Simulation summary

Within SG4, Ag6TeO6(11-20) surface (R-3) (5.1 Å film) (remark: doubtful: it includes the strain energy of another functional's geometry) is found to have a surface energy of 0.48 J/m². Within SevenNet-l3i5 (machine-learned potential), AlGaCl4(001) surface (P21/c) (9.4 Å film) is found to have a surface energy of 0.01 J/m².